aqueous [HfCl3(OH)(H2O)2] (octahedral, singlet) was studied in B3LYP-D4/C-PCM with no outer waters, where its maximum harmonic frequency ω_max equals 3902 cm^-1.
a Si vacancy near the interface of pseudomorphic Si0.75Ge0.25 on Si(001) (3.4 Å into the Si from interface 1, at a site bonded to 4 Si) was studied in TASK (remark: one site in one model; shallow levels aren't counted; a nearby site is lower; a lower state of another sort isn't counted), where its equilibrium charge state with E_F = E_VBM of Si0.75Ge0.25 equals 0.00 e and its most stable defect charge when the Fermi energy is at the bottom of the Si0.75Ge0.25 conduction band equals -2 e.
The reaction H2 → H* + H* on clean Cu(100) surface (1.01 nm² cell) was studied in r2SCAN+rVV10 (remark: not checked against measurements), where its reaction energy before product desorption, relative to the separated reactants equals -0.64 eV.
The reaction SiH2Cl2(g) → SiH2Cl* + Cl* (dissociative adsorption) at the two atoms of one dimer (bare Si and bare Si) on Si(001)-(2×1):H with one C atom immediately below the reaction site, which is itself not part of the H coverage (2.36 nm² cell) was studied in transition-state theory on HSE06-D3(BJ)//r2SCAN+rVV10 with a ωB97M-V cluster correction (remark: r2SCAN+rVV10 missed its lab check on barriers), where its lg(k/s⁻¹), adsorbed state → TS, at 800 °C equals 11.4 and its lg(k/s⁻¹), adsorbed state → TS, at 1000 °C equals 11.5.
Within r2SCAN+rVV10, one He atom in vitreous Ta2O5 (at one cell's lowest site, centred 2.41 Å from the nearest atom of the undisturbed glass, closest contact He to O 2.46 Å) (remark: not checked against measurements; a learned potential made the glass) is found to have a solution energy E_sol (gas-phase reference, negative = bound) of 0.04 eV and a vibrational zero-point contribution to the solution energy E_sol of 0.04 eV.
Within HSE06 (partly with r2SCAN force constants) + T-matrix and Boltzmann transport, a hydrogen-on-oxygen substitution (H_O) in monoclinic hafnium(IV) oxide (threefold O site, charge -1, H relaxed off the site, no free-carrier scattering, 1e20 defects/cm³) (remark: the same calculation in r2SCAN missed its lab check on dopants that give free carriers; the change in the bonds probably reaches beyond the atoms calculated; the host's anharmonic force constants fit less well than usual; rough, as an atom is too loosely held to be harmonic) is found to have a mean phonon-defect scattering rate at 1.5 THz (mass perturbation only) of 0.0078 ns⁻¹, a mean phonon-defect scattering rate at 2 THz (mass perturbation only) of 0.022 ns⁻¹, a mean phonon-defect scattering rate at 3 THz (mass perturbation only) of 0.097 ns⁻¹, a mean phonon-defect scattering rate at 4 THz (mass perturbation only) of 0.49 ns⁻¹, a mean phonon-defect scattering rate at 6 THz (mass perturbation only) of 6.7 ns⁻¹ and a mean phonon-defect scattering rate at 8 THz (mass perturbation only) of 24 ns⁻¹.
Within r2SCAN+rVV10 with HSE06 band edges, a germanium-on-tellurium substitution (Ge_Te) in α-molybdenum(IV) telluride (with the pure elements as reservoirs) (remark: not checked against measurements) is found to have a formation energy with the Fermi level at midgap of 1.66 eV and a ground-state defect charge for E_F − E_V = E_g/2 of 0.00 e.
Within r2SCAN-D4//ωB97X-D3(BJ), the gas-phase ion-pair formation e⁻ + 2-C5F8 → C2F5⁺ + CF3CC⁻ + e⁻ (parent molecule: octafluoro-2-pentyne) (remark: not checked against measurements) is found to have a 0 K thermochemical threshold energy of 10.36 eV.
The reaction Si-CH3 + NH3 → Si-NH2 + CH4 of one molecule with one Si-CH3 bond in organosilicate glass (SiCOH) with one methyl group to three Si (modelled as Si30C10O55H30) (at one 1.83 Å bond picked for a low transition state, with the attacked Si bonded to 3 O and 1 C, and the leaving C to 3 H and 1 Si at angles of 110°, 111° and 112° to the bond) was studied in PBE0-D3(BJ) on r2SCAN+rVV10 geometries (remark: the same calculation in r2SCAN+rVV10 missed its lab check on reaction energies; the glass is a bond-switching model), where its energy change on reaction (starting from the free gas and the empty glass, by-product lost to the gas phase, negative if energetically favoured) equals -0.72 eV.
Within DFT-LDA, wurtzite AlN co-doped with Zn (8.33% of cation sites) and Si (8.33% of cation sites) ((0001) film at +2% biaxial strain, one quasi-random Al40Zn4Si4N48 cell) (remark: the same calculation in r2SCAN+rVV10 missed its lab check) is found to have a high-frequency dielectric constant perpendicular to the c axis of 4.66 and an ion-clamped dielectric constant parallel to c of 4.87.
the gas-phase reaction Ga(OEt) → Ga(OH) + C2H4 was studied in transition-state theory on PBE0-D3(BJ) (remark: not checked against measurements), where its base-10 logarithm of the high-pressure limiting rate constant (in s⁻¹) at 200 °C equals -15.8, its base-10 logarithm of the high-pressure limiting rate constant (in s⁻¹) at 300 °C equals -10.6 and its base-10 logarithm of the high-pressure limiting rate constant (in s⁻¹) at 400 °C equals -6.9.
Within ωB97M-V//ωB97X-D3(BJ), the gas-phase reaction Ru(C2H5)Cp(CO)2 + Si(NH2)4 → Ru(NHSi(NH2)3)(C2H5)(CO)2 + CpH (second reactant: a molecular model of an amino group; surface modeled: silicon nitride) (remark: another of the model's groups binds in the highest saddle, which may lie too low) is found to have an Eckart transmission coefficient for the highest-energy transition state at 100 °C of 1, an Eckart transmission coefficient for the highest-energy transition state at 200 °C of 1, an Eckart transmission coefficient for the highest-energy transition state at 300 °C of 1 and an Eckart transmission coefficient for the highest-energy transition state at 400 °C of 1.
A boron-on-germanium substitution complexed with a silicon vacancy defect (B_Ge–Vac_Si) in zinc-blende Si0.5Ge0.5 (space group F-43m) (an ordered alloy, charge 0, spin 1/2, about Cs symmetry, nucleus: Si with 4 Ge at 2.40 to 2.41 Å, 6.06 Å from the atom with the most spin) was studied in HSE06 hybrid DFT (remark: the isotropic part lacks core polarization), where its eigenvalue of A(²⁹Si) closest to zero equals -10.3 MHz, its ²⁹Si A-tensor principal component of second-largest magnitude equals -10.9 MHz and its largest-magnitude principal component of A(²⁹Si) equals -16.0 MHz.
The γ-line for a rigid shift of 1/2[1-11] on the (110) plane of CoAl (cobalt monoaluminide) (space group Pm-3m) was studied in r2SCAN meta-GGA, where its magnitude of the slip displacement vector equals 2.445 angstrom.
the gas-phase dissociative electron attachment e⁻ + SiMe(SiH3) → Si(SiH3) + CH3⁻ was studied in ωB97M-V//ωB97X-D3(BJ) (remark: not checked against measurements), where its 0 K thermochemical threshold energy equals 3.07 eV.
Within HSE06 hybrid DFT, monoclinic (P21/c) ZrO2 with La on 12.5% of the cation sites, Si on 6.25% of the cation sites and compensating vacancies on 3.12% of the O sites (stress-free, one quasi-random Zr26La4Si2O62 cell) (remark: not checked against measurements) is found to have a theoretical band-gap energy (counting any defect levels) of 5.20 eV.